1. amorphous InGaZnO4 generated with a cooling rate of 3 K/ps, O atom (bonded to 2 Ga and 1 Zn; 2.49 Å from the defect) at an O vacancy holding two H (charge +2; as one H on metal and a hydroxyl; the missing O was bonded to 3 Ga; nearest metals Ga at 1.6 Å, Ga at 2.1 Å, Ga at 2.7 Å, Ga at 2.9 Å and In at 3.4 Å): r²SCAN (remark: not checked against measurements; a learned potential made the glass; includes a lasting rearrangement of the glass; without the cell's charged background, about 0.2 eV higher per unit of positive charge; with the core hole its sign may differ) initial-state chemical shift of the O 1s binding energy from its mean in the defect-free film 0.02 eV, initial-state oxygen 1s core-electron binding energy minus that of the same atom without the defect -0.21 eV